* Cs2MnO4Rb in No. 44, (100) slab, 12.5 Å film: r2SCAN+rVV10 total magnetic moment per atom 0.2 Bohr magnetons per atom
* rock-salt BaPo, (110) slab, 10.0 Å film: r2SCAN meta-GGA surface energy per unit area 0.5 J m-2
* Al3La2Pd4Zn in No. 21, Ba incorporated on the La sublattice (BaLa), 1 in 8: PET-OMAD-S (machine-learned potential) energy of substitution 1.0 eV
* InNiPdZn in No. 216, (110) slab, 10.9 Å film: DFT (PBEsol) work function φ 4.6 eV